DFT results

[DFT (r2SCAN)] BaLa2FeS5(112) surface [I4/mcm], terminated by a half-occupied layer of Fe2S2, with S beneath: outward displacement of the outermost S atoms relative to the slab centre = -0.21 Å, outward displacement of the outermost Fe atoms relative to the slab centre = -0.43 Å
[r²SCAN with HSE06 band edges] hexagonal yttrium oxysulfide, nitrogen replacing sulfur: ε(+/0) − Ev = 0.82 eV, Ec − ε(+/0) = 3.31 eV, ε(0/−) − Ev = 1.51 eV, Ec − ε(0/−) = 2.63 eV
[DFT (r2SCAN)] rutile zinc fluoride(100) surface [P42/mnm], F-terminated, with Zn beneath: outward displacement of the outermost F atoms relative to the slab centre = 0.08 Å
[hybrid DFT (HSE06)] ferroelectric LiTaO3 [R3c], Mo on Li's site (remark: further charges may be stable): zero-phonon energy for electron capture at a centre of charge +4 = 2.71 eV, lattice reorganization energy λ (e⁻ capture, initial q = +4) = 1.15 eV, average vibrational quantum for electron capture by a centre of charge +4 = 79 meV, lower bound on the Huang–Rhys factor S for electron capture in charge state +4 = 14.6, classical CC-diagram barrier to nonradiative electron trapping by a defect of charge +4 = 0.52 eV, emission peak energy for radiative electron capture in charge state +4 = 1.55 eV
[DFT (r2SCAN)] BaPt(PO4)2(110) surface [C2/m], O-terminated, with P, O and 2 O beneath: outward displacement of the outermost O atoms relative to the slab centre = -0.04 Å
[r²SCAN+U] double perovskite Sr2NiTeO6(20-1) surface [C2/m], terminated by a half-occupied layer of Ni, with SrO2 beneath: specific surface energy = 1.2 J/m^2
[r²SCAN with HSE06 band edges] ordered In1.75Ga0.25O3 [C2/c], missing oxygen atom, Wyckoff position 8f (0.13, 0.37, 0.04), at the chemical potential limit most favorable to the defect (remark: further charges may be stable): defect formation enthalpy with the Fermi energy at midgap = -1.51 eV
[r²SCAN+U] Co2(SeO3)F2(011) surface [Pnma], O-terminated, with Se beneath: m_loc of the uppermost Co sites = 2.56 μ_B